Computed values

crystal, case, method, remark, "Ir 4f7/2 binding energy (referenced to the Fermi level, calibrated to one measured line) [eV]", ΔEB(Ir 4f7/2) relative to the substrate line [eV], initial-state term of ΔEB(Ir 4f7/2) relative to the substrate line [eV], ΔBE_final(Ir 4f7/2) vs. substrate peak [eV]
Ir(111)-(2×2) with 0.25 ML of O in fcc sites, "surface Ir atom (bonded to 9 Ir, and to N of the adsorbate; 1.1 Å below the adsorbate-free surface's top heavy atom) beside intact adsorbed HNEt2, coverage 0.98 × 10¹⁴ cm⁻²", r²SCAN ΔSCF on r²SCAN+rVV10 geometries, "its lab check passed, but had no case like this", 60.43, -0.37, -0.48, 0.11